DFT results

Calculations on a surface Si atom (bonded to 3 N, and to F of the adsorbate; 0.2 Å below the adsorbate-free surface's top heavy atom; one of 2 alike) beside reacted F2 (split into 2 × F (on Si)) on bare β-Si3N4(0001) (coverage 0.67 per nm²) with r²SCAN+rVV10 (remark: the surface is metastable, as it has a lower form; other products may be lower) yield a shortest bond length Si-N of 1.68 Å, a longest bond length Si-N of 1.77 Å and a bond length Si-F (to the adsorbate) of 1.57 Å.